[hybrid DFT (HSE06)] HfZrO4 (Pc), Al on Zr's site next to La on Hf's site, polar orthorhombic phase, Hf and Zr in alternate (001) planes, charge -1, spin 1/2, about C1 symmetry, nucleus: Zr with 7 O at 2.02 to 2.36 Å, 3.66 Å from the atom with the most spin (remark: this charge is never the stable one): quadrupole interaction constant eQV_zz/h for zirconium-91 = -28.5 MHz, nuclear quadrupole coupling asymmetry η = 0.48, net spin within the atom's Voronoi cell = -0.001 electrons, integrated d spin density inside the atomic PAW sphere = -0.002 electrons
[transition-state theory on r2SCAN+rVV10] β2(2×4) InAs (001) slab with an otherwise bare surface, reaction AsH3(g) + Cl* → AsH2* + HCl(g) (exchange with a surface group; the molecule's H atom bonds to the surface group's Cl atom, and the rest of the molecule stays on the surface) at a surface In atom at the trench's edge, As-H at a neighbouring site, 2.96 nm² periodic surface cell (remark: not checked against measurements; the barrier may be largely the molecule's release from another site): log₁₀ of the rate of crossing the barrier from the gas, per free site, in s⁻¹, at p = 1 Torr and T = 400 °C = -3.1, log₁₀ of the rate of crossing the barrier from the gas, per free site, in s⁻¹, at p = 1 Torr and T = 550 °C = -2.0, log₁₀ of the rate of crossing the barrier from the gas, per free site, in s⁻¹, at p = 1 Torr and T = 700 °C = -1.2, log₁₀ of the first-order rate constant for reaction from the adsorbed state, in s⁻¹, at 400 °C = 2.4, log₁₀ of the first-order rate constant for reaction from the adsorbed state, in s⁻¹, at 550 °C = 4.3, log₁₀ of the first-order rate constant for reaction from the adsorbed state, in s⁻¹, at 700 °C = 5.5
[hybrid DFT (HSE06)] monoclinic HfO2 (P21/c), In on Hf's site next to N on O's site, charge +1, spin 1/2, on the O site with 3 Hf at a mean 2.08 Å, about C1 symmetry, nucleus: Hf with 7 O at 2.05 to 2.27 Å, 3.08 Å from the atom with the most spin: net spin within the atom's Voronoi cell = 0.005 electrons, net p-electron spin within the atom's projector augmented-wave sphere = 0.001 electrons, integrated d spin density inside the atomic PAW sphere = 0.004 electrons
[HISS] rutile (TiO2), Cr(Ti), N↑ − N↓ equivalent to 0 μB at q = +2 and 1 μB at q = +1 (remark: depends on the cell's size): configuration coordinate displacement ΔQ for the +2/+1 transition = 4.03 amu^½ Å, maximum atomic displacement between charge states +2 and +1 = 0.21 Å